DFT results

Formula  Symmetry  Method  E_f [eV/atom]  observed
hexagonal Ag4 Ge2 Sc3  P-62m, No. 189  DFT-r2SCAN  -0.48  -
monoclinic tribasic copper chloride  C2/m, No. 12  DFT-r2SCAN  -0.91  Cu4Cl2(OH)6 (atacamite, Pnma): formation enthalpy -396.2 kcal/mol
monoclinic Cu1 P2 S6  C2/c, No. 15  DFT-r2SCAN  -0.17  -
Yb2V2O7  Fd-3m  r2SCAN+U  -3.02  -
orthorhombic Ca3 Pt2 Sn7  Cmmm, No. 65  DFT-r2SCAN  -0.58  -
hexagonal Co1 In3 Mg2  P6₃/mmc, No. 194  DFT-r2SCAN  0.10  -
monoclinic CmP₅  P2₁/m, No. 11  DFT-r2SCAN  -0.60  -
trigonal Ag2 Ba1 Mg1 Zn2  P-3m1, No. 164  DFT-r2SCAN  -0.22  -
monoclinic Fe1 Fr1 I3  C2/c, No. 15  r2SCAN+U+rVV10  -0.99  -
monoclinic C2 Cs2 Hg1 O6  C2/m, No. 12  DFT-r2SCAN  -1.50  -
rhombohedral Cl6 Li2 Pu1 Rb1  R-3, No. 148  r2SCAN+U  -2.25  -
La3Ag9Zn2  Immm  DFT-r2SCAN  -0.23  -
tetragonal Ag1 Au6 Ge1  P4/mmm, No. 123  DFT-r2SCAN  0.06  -
Mg3CdTe4  P-43m  r2SCAN+rVV10  -0.90  -
monoclinic K4 O5 Rb2 Zn2  C2/m, No. 12  DFT-r2SCAN  -1.41  -
cubic Nb6 Sn1 Te1  Pm-3, No. 200  DFT-r2SCAN  -0.28  -
tetragonal Am1 H6 Mg2  P4/mmm, No. 123  DFT-r2SCAN  -0.38  -
monoclinic Ca1 Tb2 Te4  P2/m, No. 10  r2SCAN+rVV10  -1.74  -
monoclinic Cl2 Cs2 F4 W1  C2/m, No. 12  r2SCAN+U+rVV10  -2.58  -
Tl3Pb2US6  C2/m  r2SCAN+rVV10  -0.91  -
tetragonal Au2 Sr1 Y2  P4/mbm, No. 127  DFT-r2SCAN  -0.65  -
tetragonal Ba1 In1 Y1  P4/nmm, No. 129  DFT-r2SCAN  -0.43  -
rhombohedral Cu2 Hf2 Zn15  R-3m, No. 166  DFT-r2SCAN  -0.13  -
trigonal Cs2 O3 Po1  P321, No. 150  r2SCAN+rVV10  -1.47  -
ScCoIrSi2  I-4m2  DFT-r2SCAN  -0.89  -
tetragonal Cu1 Nb3 Pd2  P4/mmm, No. 123  DFT-r2SCAN  -0.17  -
tetragonal Ge1 Sc1 Y1  I4/mmm, No. 139  DFT-r2SCAN  -0.85  -
alpha-sodium hydroxide  Cmcm, No. 63  r2SCAN+rVV10  -1.46  formation enthalpy -425 kJ/mol (rhombic, 298 K)
rhombohedral Fe3 O24 P6 Ti1  R3, No. 146  r2SCAN+U  -2.06  -
hexagonal Rh6 Si4 Zr1  P-6m2, No. 187  DFT-r2SCAN  -0.97  -
Mg4PdPtSi2  P-6m2  DFT-r2SCAN  -0.55  -
monoclinic Ca1 K2 Pa1 S4  P2/m, No. 10  r2SCAN+rVV10  -1.97  -